- H interstitial in amorphous In-Ga-Sn-O (In:Ga:Sn = 4:1:1), averaged over samples, Fermi level at EC, chemical potential from ½H2: HISS (remark: a learned potential made the glass; the activation energy is too high, to judge by measurements on In-Ga-Zn oxides) formation energy of the most stable site plus percolation barrier for migration, charge +1 0.21 eV
- H interstitial in amorphous In-Ga-Zn-O (In:Ga:Zn = 3:1:1), averaged over samples, Fermi level at EC, chemical potential from ½H2: DFT-r2SCAN (remark: a learned potential made the glass; the activation energy is too high, to judge by measurements) formation energy of the most stable site plus percolation barrier for migration, charge +1 -0.18 eV